Compound	Symmetry	Case	Functional	Remark	Result
cubic potassium bromide	Pm$\bar{3}$m	-	WC	-	harmonic mean of the directional hole effective masses 1.023 m0
Sb8Se6Te5S	-	sheet, +3% biaxial strain in its plane	DFT-PBE	-	harmonic mean of the directional hole effective masses 0.279 m0
YAlO3	C2/m	-	DFT-PBE	doubtful	harmonic mean of the directional hole effective masses 1.367 m0
cubic perovskite CsCdBr3	Pm-3m	-	GLLB-SC	doubtful	harmonic mean of the directional hole effective masses 0.575 m0
Ba2ZrPbO6	P4/mmm	-1% biaxial strain in the (110) plane	DFT-PBEsol	doubtful	harmonic mean of the directional hole effective masses 1.188 m0
tetragonal CsInClBr	P4mm	-	DFT-PBEsol	doubtful	harmonic mean of the directional hole effective masses 1.253 m0
KYSn2O6	Fm-3m	-	AM05	doubtful	harmonic mean of the directional hole effective masses 1.003 m0
La3Si2N3O4	Immm	+2.25% biaxial strain in the (001) plane, other dimensions held	vdW-DF-cx	-	harmonic mean of the directional hole effective masses 1.920 m0; energy relative to the unstrained structure 16.85 meV atom⁻¹; ⟨σ$_{∥}$⟩ (tension positive) 9.525 GPa
monoclinic In$_{2}$Ga$_{3}$Al$_{3}$N$_{8}$	Cm	+1.5% [001] uniaxial strain	DFT-PBE	doubtful: the differences between the cells may be largely numerical noise or rounding	harmonic mean of the directional hole effective masses 0.524 m0
trigonal HfSiC$_{2}$	P3m1	-1.5% equibiaxial strain in (11$\bar{2}$0)	optB88-vdW	doubtful	harmonic mean of the directional hole effective masses 0.932 m0
YLuSi2O7	C2	-	RPBE	-	harmonic mean of the directional hole effective masses 2.738 m0
tetragonal BaZrO$_{2}$Cl$_{2}$	P4mm	-	DFT-PBE	doubtful	harmonic mean of the directional hole effective masses 1.517 m0
trigonal ordered Ga$_{0.125}$Al$_{0.875}$N	P3m1	-	mBJ	-	harmonic mean of the directional hole effective masses 0.875 m0
monoclinic GaAlS$_{3}$	Cc	+1.5% equibiaxial strain in (001)	DFT-PBEsol	-	harmonic mean of the directional hole effective masses 1.300 m0; energy relative to the unstrained structure 1.590 meV atom⁻¹; ⟨σ$_{∥}$⟩ (tension positive) 0.872 GPa
rhombohedral potassium metaantimonate	R$\bar{3}$	-	DFT-r2SCAN	doubtful	harmonic mean of the directional hole effective masses 4.073 m0
ScGaN2	P2/m	-	DFT-r2SCAN	-	harmonic mean of the directional hole effective masses 0.548 m0
Mg3GeO4	Cm	-	r2SCAN+rVV10	doubtful	harmonic mean of the directional hole effective masses 2.318 m0
hexagonal H$_{4}$PF	P6$_{3}$mc	-	DFT-PBEsol	doubtful	harmonic mean of the directional hole effective masses 4.098 m0
orthorhombic Na$_{2}$PtO$_{2}$	Immm	-1.2% equibiaxial strain in (001)	TPSS	-	harmonic mean of the directional hole effective masses 2.304 m0
trigonal YAl$_{4}$GaN$_{6}$	P3m1	-	DFT-PBEsol	-	harmonic mean of the directional hole effective masses 0.853 m0
cubic Cs$_{2}$FeCdGe$_{6}$N$_{6}$	Fm$\bar{3}$m	-	DFT (LDA)	-	harmonic mean of the directional hole effective masses 0.621 m0
monoclinic SnGe$_{2}$SiO$_{8}$	C2/m	+1.5% equibiaxial strain in (001)	DFT (LDA)	-	harmonic mean of the directional hole effective masses 1.372 m0; energy relative to the unstrained structure 5.289 meV atom⁻¹; ⟨σ$_{∥}$⟩ (tension positive) 5.983 GPa
rutile germanium(IV) oxide	P4$_{2}$/mnm	applied [110]–[001] shear of +3%	DFT (LDA)	-	harmonic mean of the directional hole effective masses 1.297 m0; energy relative to the unstrained structure 4.004 meV atom⁻¹; σ$_{shear}$ 4.712 GPa
trigonal MgCdZnO$_{3}$	P3m1	-	revPBE	-	harmonic mean of the directional hole effective masses 0.571 m0; VRH shear modulus G 30.58 GPa; VRH-averaged elastic modulus E 83.98 GPa; elastic tensor component C$_{11}$ 161.2 GPa; elastic tensor component C$_{12}$ 82.52 GPa